Calculated properties

compound & case & method & remark & result \\
\hline
Hf at a Σ = 13 (510)[001] symmetric tilt GB in body-centred cubic Mo & solute concentration at the boundary of 1 atom/0.76 nm² & PBEsol & the same calculation in r2SCAN missed its lab check & segregation energy from a substitutional site in bulk Mo (negative if bound) (most stable site) -1.02 eV \\
Cu at the coincidence interface of Mo(110) with two sheets of graphene & most open Mo site, substitutional, solute density 1 per 1.12 nm², matching ratio 16:22 surface cells, θ = 6.2°, graphene strain of -0.1% and -2.6% & r2SCAN+rVV10 & not checked against measurements; an idealized interface, with no sites tried inside the graphene & segregation energy from a substitutional site in bulk Mo (negative if bound) -0.98 eV \\
Ni at the coincidence interface of Mo(110) with N-terminated WC-type TaN(0001) & substituting for Mo 3.1 Å from the interface plane, one solute atom per 1.05 nm², matched at 15:14 surface cells, rotated by 0.4°, TaN strained by 1.4% and -0.7% & r²SCAN & not checked against measurements; an idealized interface, with no sites tried inside the TaN & segregation energy from a substitutional site in bulk Mo (negative if bound) -0.54 eV \\
Ge at the coincidence interface of Mo(110) with Si-terminated 3C-SiC(111) & one solute atom per 0.84 nm², matched at 6:5 surface cells, rotated by 19.5°, SiC strained by 2.3% and 0.2% & PBEsol & not checked against measurements; an idealized interface, with no sites tried inside the SiC & segregation energy from a substitutional site in bulk Mo (negative if bound) (most stable site) -0.42 eV \\
interfacial La at coincident Mo(001)/TiN(001) & substitutional at the most loosely packed Mo site, 0.79 nm² per solute, 8:9 supercell matching, rotation 45°, in-plane strain in TiN of -0.7% and -0.7% & r²SCAN & not checked against measurements; an idealized interface, with no sites tried inside the TiN & segregation energy from a substitutional site in bulk Mo (negative if bound) -3.19 eV \\
interfacial Co at coincident Mo(110)/Ti(0001) & 1.05 nm² of interface per solute atom, supercell with 15:14 surface cells, rotation angle 0.4°, in-plane strains in Ti of 1.4% and -0.6% & r²SCAN & not checked against measurements; an idealized interface, with no sites tried inside the Ti; the partner has distorted & segregation energy from a substitutional site in bulk Mo (negative if bound) (most stable site) -1.75 eV \\
interfacial Sb at coincident Mo(110)/Ru(0001) & substitutional Mo site, distance to interface 1.2 Å, area per solute atom 1.05 nm², surface unit cell ratio 15:16, rotation angle 24.7°, Ru strain 3% and 0.9% & r²SCAN & not checked against measurements; an idealized interface, with no sites tried inside the Ru & segregation energy from a substitutional site in bulk Mo (negative if bound) -0.45 eV \\